crystal & case & method & remark & ¹¹⁵In NQCC (C_Q) [MHz] & asymmetry parameter of the nuclear quadrupole interaction \\
\hline
reduced-density amorphous InGaZnO$_4$ (ρ = 4.75 g cm⁻³) & In atom (with a share of the trapped electrons; neighbours O at 2.11 and 2.21 Å; nearest metal Zn at 2.66 Å; 2.28 Å from the defect) at an O vacancy holding one H (charge -1; as H on metal; the missing O was bonded to 2 In and 1 Zn; nearest metals Zn at 1.8 Å, In at 2.3 Å, In at 2.3 Å, Ga at 3.2 Å and Ga at 3.7 Å) & r2SCAN meta-GGA & such values missed their lab check, which had only other elements; a learned potential made the glass; metals trap two of the electrons, and in HSE06 such forms are almost never as stable as charge +1 & 396 & 0.58 \\